Simulation summary

TaRhRuCu (space group F-43m) by AM05 => density of states N(E) averaged over approximately E$_F$ ± 0.2 eV 1.087 states/eV per atom, average band velocity magnitude at E$_F$ 2.690 10⁵ m/s
tetragonal Ge2 Mo1 Sb2 Zr1 (space group P4mm) by optB86b-vdW => density of states N(E) averaged over approximately E$_F$ ± 0.2 eV 0.429 states/eV per atom
NiCu2 (space group P-3m1) by DFT (r2SCAN) => density of states N(E) averaged over approximately E$_F$ ± 0.2 eV 0.566 states/eV per atom, average band velocity magnitude at E$_F$ 5.005 10⁵ m/s
tetragonal VIr, +1.8% shear deformation between [110] and [001] by TASK => density of states N(E) averaged over approximately E$_F$ ± 0.2 eV 1.014 states/eV per atom, average band velocity magnitude at E$_F$ 4.638 10⁵ m/s
V2GeSi3 (space group Amm2), on the lattice of W2GeSi3 by MS-PBEl => density of states N(E) averaged over approximately E$_F$ ± 0.2 eV 0.438 states/eV per atom
tetragonal Br5 Cl1 Cs2 Ru1 (space group I4mm) by vdW-DF2 => density of states N(E) averaged over approximately E$_F$ ± 0.2 eV 0.740 states/eV per atom, electron spin polarization in an energy window around E$_F$ -99.97 %, largest atomic spin magnetic moment 1.408 μB
tetragonal Ga1 Pt2 Sr1 Ti1 (space group I-4m2), -1.5% equibiaxial strain in (001), other strain components zero by hybrid DFT (HSE06) => density of states N(E) averaged over approximately E$_F$ ± 0.2 eV 0.728 states/eV per atom, E$_{strain}$ 6.564 meV per atom, average in-plane stress (σ$_{xx}$ + σ$_{yy}$)/2 (tensile > 0) -3.513 GPa
NbNi6Ga (space group P4/mmm) by BEEF-vdW => density of states N(E) averaged over approximately E$_F$ ± 0.2 eV 0.234 states/eV per atom
hexagonal Au1 Eu1 Ge1 (space group P-6m2) by DFT (r2SCAN) (remark: doubtful) => density of states N(E) averaged over approximately E$_F$ ± 0.2 eV 1.518 states/eV per atom
tetragonal Al1 Mo1 Zn2 (space group P4/mmm), +4.5% shear deformation between [100] and [001] by DFT (PBEsol) => density of states N(E) averaged over approximately E$_F$ ± 0.2 eV 0.651 states/eV per atom, average band velocity magnitude at E$_F$ 3.337 10⁵ m/s, E$_{strain}$ 9.461 meV per atom, shearing stress 4.751 GPa
tetragonal Ca1 Ir1 Ta1 (space group P4/nmm), keeping the CaHfIr lattice by rSCAN => density of states N(E) averaged over approximately E$_F$ ± 0.2 eV 0.617 states/eV per atom
tetragonal Ag2 Cu1 Zn1 (space group P4mm), keeping the Ir$_2$CuZn lattice by OFR2 => density of states N(E) averaged over approximately E$_F$ ± 0.2 eV 0.272 states/eV per atom
orthorhombic Hf1 Si1 (space group Cmcm) by MS-B86bl => density of states N(E) averaged over approximately E$_F$ ± 0.2 eV 0.246 states/eV per atom
trigonal Ba1 Bi1 O6 Pt1 (space group P312) by WC => density of states N(E) averaged over approximately E$_F$ ± 0.2 eV 0.862 states/eV per atom
Sc2ZnSi2 (space group P4/mbm) by SG4 => density of states N(E) averaged over approximately E$_F$ ± 0.2 eV 0.270 states/eV per atom
rhombohedral C1 Cu2 Ti2 (space group R-3m) by BLYP => density of states N(E) averaged over approximately E$_F$ ± 0.2 eV 0.613 states/eV per atom